| crystal | case | theory | remark | result |
|---|---|---|---|---|
| bare Si(001)-2×1 surface | reaction As2(g) → As2* (adsorption of a growth species), 2.36 nm² surface cell | RPBE//r²SCAN+rVV10 | not checked against measurements | adsorption energy E(surface + adsorbate) − E(surface) − E(free adsorbate) -3.12 eV |
| clean (112̄0) surface of GaN | reaction GaH(g) → GaH* (adsorption of a growth species), 1.14 nm² supercell | r²SCAN+rVV10 | not checked against measurements | adsorption energy (negative if bound) -2.81 eV |
| single H₂S molecule on a suspended graphene membrane with one hydrogen-passivated pore (six atoms of one ring removed, 6 edge sites, one H per site) | - | HSE06-D3(BJ) on r²SCAN+rVV10 geometries | r2SCAN+rVV10 missed its lab check on the few such cases measured | physisorption energy (negative if bound) -0.330 eV |